DFT results

We ran r2SCAN+U on BaCoTeO6 (P312) and found that its largest site-resolved magnetic moment is 0.96 Bohr magnetons, its volume magnetization μ_0M is 0.00 T and its energy gain of the FM state over the most stable alternative spin configuration is -1 meV per magnetic atom.

We ran the RPA on the bulk modulus (on r2SCAN's orbitals) on Ti2Pd3 (Cmcm) and found that its RPA bulk modulus is 173 GPa.